When an ordered monolayer of the phosphonic acid C8H19O3P (R-PO(OH)2 → RPO3* + H2, R = octyl) on bare W(110) (3.54 molecules per nm², 1 per cell) is calculated with rev-vdW-DF2 (remark: this kind of calculation missed its lab check; such tilts were far too large), the tail-group tilt (from surface normal) is 50 deg.

We ran DD-r2SCAN on the Hg_Zr defect in baddeleyite (O2Zr) (net spin 0 μB at charge 0 and 1 μB at charge -1, in a metastable form at charge 0) (remark: a lower electronic state was found; one charge is never the lowest (negative U); the host also self-traps holes; such barriers missed their lab check, and real ones can be far lower) and found that its classical hole capture barrier at charge -1 from the configuration coordinate diagram is 0.00 eV and its activation barrier for capture of a hole at charge -1, Marcus model is 0.00 eV.

When dissociative electron attachment to gas-phase BH(NH3) producing BH⁻ and NH3 is calculated with CCSD(T)//ωB97X-D3(BJ) (remark: not checked against measurements; a ground state's spin is unsure; spin-contaminated), the thermochemical threshold Eth(0 K) is 0.42 eV.

When substitutional Al on the Si site at the Si-terminated CoSi2(111)/β-Si3N4(0001) coincidence interface (substituting on the most compressed Si site, one solute atom per 0.49 nm², matched at 4:1 surface cells, rotated by 0°, Si3N4 strained by -1.2% and -1.2%) is calculated with DFT-r2SCAN (remark: not checked against measurements; an idealized interface, with no sites tried inside the Si3N4), the solute binding energy relative to a substitutional site in bulk CoSi2, negative if bound is -0.04 eV.

When ZnEt2 adsorbed on Ge(100)-(2×1), with one Cl on each dimer atom (coverage 0.78 per nm², reacted: split into ZnC2H5Cl (with Cl from the surface, unbound) and C2H5 (on Ge), 1 Zn-C bond opened) is calculated with r2SCAN+rVV10 (remark: not checked against measurements; other products may be lower), the reactive adsorption energy from the gas (negative if exothermic) is -1.69 eV.

We ran B2GP-PLYP-D3(BJ)//ωB97X-D3(BJ) on the CoO⁺ + Br + 2e⁻ channel in electron ionization of gaseous CoOBr (remark: not checked against measurements) and found that its thermochemical threshold Eth(0 K) is 12.23 eV.

When SrAl2H2 (space group P-3m1) (r2SCAN structure) is calculated with DFT-HSE06 (remark: its Fermi surface is small, so slight doping could change this greatly), the a-axis ρ₀λ figure of merit in the constant-mean-free-path approximation is 210 ×10⁻¹⁶ Ω m², the ρ₀λ product along c (constant mean free path approximation) is 282 ×10⁻¹⁶ Ω m² and the product of bulk resistivity and electron mean free path ρ0λ (constant λ, conductivity averaged over directions) is 230 ×10⁻¹⁶ Ω m².

When gaseous SiI(OMe) (name: iodo(methoxo)silicon) is calculated with binary-encounter-Bethe (BEB) theory on Hartree-Fock orbitals with an ωB97M-V threshold (remark: not checked against measurements), the maximum total electron ionization cross section σ_max is 12.6 Å² and the incident electron energy at maximum ionization cross section is 63 eV.

When the reaction Ru(hfac)2(CO)* → Ru(hfac)2* + CO* on Ru(0001) (hfac: hexafluoroacetylacetonate) is calculated with rev-vdW-DF2 (remark: a much lower path may exist), the d(Ru–C) at the transition state for the bond being cleaved is 3.31 Å, the magnitude of the imaginary frequency at the transition state in the rigid-slab approximation is 33 1/cm, the net atomic Bader charges summed over the adsorbate in the transition state is -1.24 e and the ZPE difference between transition state and initial state is 0.00 eV.

When the aqueous reaction of HF2⁻ with [In(OH)3-OSi(OH)3]⁻ (a cluster representing a silicate of In) that breaks the In–O bond (3 further explicit waters, etchant at 1 mol/L, a path on which the metal first binds the new group) is calculated with ωB97M-V/SMD//B3LYP-D4 (remark: this method missed its lab check; continuum solvation is poor at so high a charge; the metal has fewer neighbors than in many solids, so may react far more easily than its film; the metal may hold too few waters; ωB97M-V's barriers on metals are below measured ones; forms with a further bridge, which can be much lower, were left out), the ΔE‡_elec(gas) contribution to ΔG‡ (25 °C) is 1.5 kJ/mol, the continuum solvation correction ΔΔG_solv to the free-energy barrier at 25 °C is 27.2 kJ/mol, the vibrational zero-point term in the activation Gibbs energy at T = 25 °C is -4.0 kJ/mol, the thermal enthalpy term ΔH‡_therm of the Gibbs energy of activation at 25 °C is -2.7 kJ/mol and the entropic component of the activation free energy (−TΔS, 25 °C) is 4.6 kJ/mol.

When the reaction GeCl2(g) → GeCl2* (addition to dangling bonds; the Ge atom bridges the two sites) at two neighbouring rebonded atoms at a step's foot (bare Si and bare Si) on otherwise H-saturated Si(001)(2×1) containing rebonded SB steps (4.73 nm² cell) is calculated with r2SCAN+rVV10 (remark: other bonds change too), the ZPE(product) − ZPE(separated reactants) is 0.03 eV.

We ran LC-ωPBE-D3(BJ)/SMD//B3LYP-D4 on aqueous-phase scission of the tungsten–oxygen bond in WO2(OH)-OWO2OH (a molecular model for WO3) by H3PO4 (3 further explicit waters, etchant at 1 mol/L, a path on which the metal first binds the new group) (remark: this method missed its lab check; includes the metal's uptake of water; the metal may hold too few waters; forms with a further bridge, which can be much lower, were left out) and found that its relative Gibbs energy of the pre-reactive complex (25 °C, separated reactants as zero) is -32.6 kJ/mol, its ΔG‡(TS1) vs. separated reactants (W–O formation, 25 °C) is -26.5 kJ/mol, its Gibbs energy change at 25 °C from the separated reactants to the first intermediate (bond uncleaved, metal bearing a new group other than water) is -36.5 kJ/mol, its ΔG_TS2 relative to the free reactants (W-O bond forming, T = 25 °C) is -16.6 kJ/mol, its ΔG of the second intermediate vs. separated reactants (bond intact, new ligand other than H2O on the metal, 25 °C) is -20.6 kJ/mol and its relative free energy of the product complex (PC) at 25 °C, with the sum of the isolated reactants set to zero is -0.8 kJ/mol.

When the gas-phase dissociative ionization e⁻ + Zr(NMe2)(OH)3 → Zr(OH)3⁺ + NMe2 + 2 e⁻ is calculated with B2GP-PLYP-D3(BJ)//ωB97X-D3(BJ) (remark: not checked against measurements), the thermochemical threshold Eth(0 K) is 10.10 eV.

When the reaction Si-O + HCl → Si-Cl + H-O of one molecule with one Si-O bond in phosphorus-doped oxide (PSG) with 1 P per 8 Si (Si32P4O74 cell) (mean over 3 typical bonds) is calculated with PBE0-D3(BJ) on r2SCAN+rVV10 geometries (remark: the same calculation in r2SCAN+rVV10 missed its lab check on reaction energies; the glass is a bond-switching model), the reaction energy ΔE referenced to the isolated molecule and the bare glass, negative if favorable is 0.72 eV.

We ran r2SCAN-D4/SMD//B3LYP-D4 on the oxidation of the Si–C bond in SiF3-CH3 (a cluster model of a low-k organosilicate dielectric) by aqueous H2O2 (3 further explicit waters, etchant at 1 mol/L, multistep oxidation) (remark: this method missed its lab check) and found that its relative Gibbs energy of the pre-reactive complex (25 °C, separated reactants as zero) is 27.1 kJ/mol, its Gibbs free energy of the intermediate (adduct) relative to the separated reactants at 25 °C is 41.4 kJ/mol, its Gibbs energy of the second transition state relative to the separated reactants (C-O forms, Si-C breaks and O-O breaks, 25 °C) is 79.5 kJ/mol and its relative free energy of the product complex (PC) at 25 °C, with the sum of the isolated reactants set to zero is -316.1 kJ/mol.

We ran r2SCAN with HSE06 band edges on the As_i defect in cubic CdS (space group F-43m) (remark: a lower state may be missing; a charge may not be stable) and found that its trap level Et − Ev (+2/+1) is 0.77 eV and its trap depth Ec − Et (+2/+1) is 1.34 eV.

We ran transition-state theory on r2SCAN+rVV10 (no better than guessing on published processes) on the initial uptake of HfCl4 after the inhibitor trimethoxy(propyl)silane (100 Pa; a full layer wherever it stays) on Ru(0001) (clean) vs. a-HfO2 (6.7 OH nm⁻²) (precursor at 10 Pa) (remark: this method missed its lab check on sticking probabilities; first steps on ideal surfaces, not a film's selectivity; one patch of a glass that a learned potential made; the limits are for a further step that takes 1 s or no time; this approach missed its lab check on selectivity; uptake on Ru(0001) is rough) and found that its lower bound on the orders of magnitude by which uptake is faster on Ru(0001) than on HfO2 at 150 °C is -0.8 and its upper bound of log_10(r_Ru(0001)/r_HfO2), r = uptake rate, at 150 °C is 2.6.

We ran PBE0-D3(BJ)//ωB97X-D3(BJ) on dissociative electron attachment to gas-phase COCl2 yielding Cl⁻ and ClCO (remark: not checked against measurements) and found that its thermochemical threshold Eth(0 K) is -0.21 eV.

When gaseous GeCl4(NMe3)⁻ (doublet, in loosely held pieces, anion of: tetrachloro(trimethylamine)germanium) is calculated with ωB97X-D3(BJ), the energy of zero-point vibrations is 3.458 eV.

When N on O's site in amorphous In-Ga-Zn oxide (In:Ga:Zn = 4:2:3) (mean over sites) is calculated with HISS (remark: a learned potential made the glass; not checked against measurements, and a related check on crystals missed), the ΔE_rxn of O vacancy filling (½N2 reference, charge 0 → -1, EF = EC, negative when favored) is -0.13 eV.

When the aqueous [Hg(C2H7NO)(H2O)3]²⁺ ion (roughly trigonal bipyramidal, singlet, ligand bound by 1 alcohol OH and 1 amine N, protonated at coordinated alcohol O; ligand, in any protonation state: ethanolamine) is calculated with ωB97M-V/SMD//B3LYP-D4 with 12 explicit outer waters, the Σq_IAO(outer H2O) is 0.48 e.

When one Ne atom in Si46N32C26H28 model of a-SiCN:H at 21 at% H (at one cell's bottleneck, in a ring of 8 Si, 4 C and 4 N atoms, centred 1.64 Å from the nearest atom of the undisturbed glass, closest contact Ne to H 1.97 Å) is calculated with PBE0-D3(BJ) on r2SCAN+rVV10 geometries (remark: not checked against measurements; the glass is a bond-switching model; the top is approximate, as no saddle converged), the energy barrier for permeation from the gas phase to the highest saddle point on the most favourable path through the glass is 0.77 eV and the ETS − E_min for diffusion (TS: highest point of the easiest path through the glass, min: lowest-energy site) is 0.87 eV.

We ran r2SCAN-D4//ωB97X-D3(BJ) on the vapor-phase elimination of atomic Cl from RuCl2Br2 to give RuClBr2 (remark: not checked against measurements) and found that its ΔE_diss(0 K) is 2.66 eV.

When the TaCl4⁺ + Cl + 2e⁻ channel in electron ionization of gaseous TaCl5 is calculated with r2SCAN-D4//ωB97X-D3(BJ) (remark: not checked against measurements), the thermochemical threshold Eth(0 K) is 10.79 eV.

When the Zn_In defect in indium gallium zinc oxide InGaZnO4 (space group P2/m) (Ga and Zn ordered in rows, charge -1, on the In site with 6 O at 2.15 to 2.21 Å, atom: Zn with 6 O at 2.09 to 2.22 Å, part of the defect) is calculated with r2SCAN ΔSCF (remark: such values missed their lab check, which had only other elements), the change in zinc 2p binding energy from its perfect-crystal value is -0.33 eV, the Zn 2p initial-state CLS vs. defect-free bulk is -0.51 eV and the ΔEB(Zn 2p) due to final-state effects (vs. the pristine host) is 0.18 eV.

When a free-standing Hf0.5Zr0.5O2 slab (parent phase: monoclinic P21/c, orientation: (111), cation layers: 5) (Hf and Zr in alternate planes, with 6 H2O taken up on each face per 49 Å² cell) is calculated with r2SCAN+rVV10 (remark: the same calculation in HSE06 missed its lab check; some molecules are loosely bound and turn easily; sensitive to the arrangement of H; the k-mesh can miss a band edge), the bulk-referenced ionization potential on the side with the higher vacuum level is 6.14 eV and the depth of the bulk valence band maximum below the lower of the two surface vacuum levels is 6.10 eV.

When polar orthorhombic (Pca21) ZrO2 with Ce on 6.25% of the cation sites ((001) film at -2% biaxial strain, one quasi-random Zr30Ce2O64 cell, single domain, axis 1 the long one and 3 along the polarization as counted from fluorite) is calculated with DFT (LDA) (remark: not checked against measurements), the clamped-film piezoelectric coefficient d33,f along the film normal is -3.27 pm/V.

We ran DFT-HSE06 on the tantalum selenide Ta2Se (space group P4/nmm) (r2SCAN structure) (remark: without dispersion, so weakly bound layers or chains may lie too far apart) and found that its a-axis ρ₀λ figure of merit in the constant-mean-free-path approximation is 17.9 ×10⁻¹⁶ Ω m², its ρ₀λ product along c (constant mean free path approximation) is 41.3 ×10⁻¹⁶ Ω m² and its product of bulk resistivity and electron mean free path ρ0λ (constant λ, conductivity averaged over directions) is 22.1 ×10⁻¹⁶ Ω m².

When MoOF4 adsorbed on OH-terminated amorphous Al2O3 (7.2 OH nm⁻²) (1.11 nm² cell) is calculated with r2SCAN+rVV10 (remark: one patch of a glass that a learned potential made; the reference surface relaxed to a lower form; the slab has a lower form), the Δμz of the cell on adsorption, with z along the outward normal and positive meaning positive end outward is -0.60 e Å, the adsorption-energy ZPE correction is 0.03 eV and the entropy of adsorption in the harmonic approximation at 250 °C and 1 bar is -183 J/(mol K).

We ran r2SCAN on r2SCAN+rVV10 geometries on a C atom (bonded to O) of gaseous carbon monoxide (CO) (isolated molecule) and found that its Q_Bader of C (ground state) is 1.15 e and its final-state partial charge on C from Bader analysis, including the charge of the core hole is 1.26 e.

We ran RPBE on the Ti-terminated rock-salt TiN(111) / Al-terminated θ-CuAl2(110) junction (listed from the bottom up, matched at 19:7 surface cells, strained by up to 1.4%, each crystal's close-packed rows turned from the last one's by 10°) (remark: the same calculation in r2SCAN missed its lab check; an idealized interface) and found that its work of adhesion (W_adh) between the lower TiN slab and the upper CuAl2 slab is 2.66 J m-2.

When tetragonal (P42/nmc) Hf0.5Zr0.5O2 with Y on 6.25% of the cation sites and compensating vacancies on 1.56% of the O sites (clamped to the polar phase's (001) plane at -3% biaxial strain, in its own lowest orientation, one quasi-random Hf15Zr15Y2O63 cell) is calculated with DFT (LDA) (remark: the same calculation in r2SCAN+rVV10 missed its lab check), the relative energy with respect to the ferroelectric Pca2_1 film is -29.8 meV per formula unit.